DFT results

monoclinic Ta₂Te₃ in No. 12, relaxed using the r2SCAN functional, b the shortest axis and a the longest by DFT-r2SCAN (remark: without dispersion, so weakly bound layers or chains may lie too far apart) => resistivity times electron mean free path (same λ for all states, from the directional mean of the conductivity) 57.3 ×10⁻¹⁶ Ω m²
tetragonal Ni₂CaP₂ in No. 139, r²SCAN geometry by LAK => ρ₀λ product along a (constant mean free path approximation) 13.7 ×10⁻¹⁶ Ω m², c-axis ρ₀λ figure of merit in the constant-mean-free-path approximation 10.2 ×10⁻¹⁶ Ω m², resistivity times electron mean free path (same λ for all states, from the directional mean of the conductivity) 12.3 ×10⁻¹⁶ Ω m²
hexagonal Cu₄Zr₃Ge₂ in No. 189, r²SCAN geometry by DFT-PBEsol => ρ₀λ product along a (constant mean free path approximation) 33.7 ×10⁻¹⁶ Ω m², c-axis ρ₀λ figure of merit in the constant-mean-free-path approximation 35.5 ×10⁻¹⁶ Ω m², resistivity times electron mean free path (same λ for all states, from the directional mean of the conductivity) 34.3 ×10⁻¹⁶ Ω m²
CsCl-type InLa in No. 221, r²SCAN geometry by DFT-HSE06 (remark: the lattice has imaginary phonons at 295 K in one or more functionals) => ρλ at constant λ 35.1 ×10⁻¹⁶ Ω m²